Simulation summary

At the rev-vdW-DF2 with HSE06 band edges level, carbon-site vanadium in 3C-SiC (with the pure elements as reservoirs) (remark: not checked against measurements) shows a formation energy with Fermi level in mid gap of 5.90 eV and a most stable charge with Fermi level in mid gap of 2 e.
At the rev-vdW-DF2 with HSE06 band edges level, the point defect Ge_S in 2H-MoS2 (with the pure elements as reservoirs) (remark: not checked against measurements) shows a formation energy with Fermi level in mid gap of 2.75 eV and a most stable charge with Fermi level in mid gap of -1 e.
At the hybrid DFT (HSE06) level, interstitial C in tetragonal PbTiO3 in P4mm (with the pure elements as reservoirs) (remark: a lower state may be missing; not checked against measurements) shows a formation energy with Fermi level in mid gap of 2.30 eV, a most stable charge with Fermi level in mid gap of 4 e, a formation energy with Fermi level at valence band top (charge +4) of -3.99 eV, a formation energy with Fermi level at valence band top (charge 0) of 4.94 eV, a formation energy with Fermi level at valence band top (charge -1) of 7.20 eV and a formation energy with Fermi level at valence band top (charge -2) of 9.72 eV.
According to rev-vdW-DF2 with HSE06 band edges, the point defect Zn_i in BN in F-43m, no. 216 (with the pure elements as reservoirs) (remark: a lower state may be missing; not checked against measurements) has a formation energy with Fermi level in mid gap of 14.85 eV and a most stable charge with Fermi level in mid gap of 2 e.